crystal & system & method & remark & binding energy to the surface (negative if bound) [eV] \\
\hline
SF$_{6}$ adsorbed on Si(111)-(1×1)-Cl with monolayer Cl termination of the top Si atoms & molecularly adsorbed at 0.87 per nm² & ωB97M-V//r2SCAN+rVV10 & not checked against measurements & -0.18 \\